RPBE//rev-vdW-DF2 gives β-palladium hydride (remark: not checked against measurements; counts from a falsely ferromagnetic state of an element; has imaginary modes) a harmonic free energy of formation at 200 °C (from solid Pd and H2 gas at 1 bar) of 0.025 eV/atom, a harmonic free energy of formation at 300 °C (from solid Pd and H2 gas at 1 bar) of 0.035 eV/atom and a harmonic free energy of formation at 400 °C (from solid Pd and H2 gas at 1 bar) of 0.045 eV/atom.

optB88-vdW//rev-vdW-DF2 predicts that Pd6P (space group P2_1/c, no. 14) (remark: not checked against measurements; counts from a falsely ferromagnetic state of an element) has a harmonic free energy of formation at 200 °C (from solid Pd and black phosphorus) of -0.290 eV/atom, a harmonic free energy of formation at 300 °C (from solid Pd and black phosphorus) of -0.292 eV/atom and a harmonic free energy of formation at 400 °C (from solid Pd and black phosphorus) of -0.294 eV/atom.